At the CAM-B3LYP level, VCoGe (F-43m) (remark: without LO-TO splitting) shows a highest zone-center phonon frequency of 317 cm⁻¹.

According to DFT-PBEsol, intermetallic Ni5PtRh2 (I4/mmm, tetragonal) has a formation energy of 0.0 eV per atom.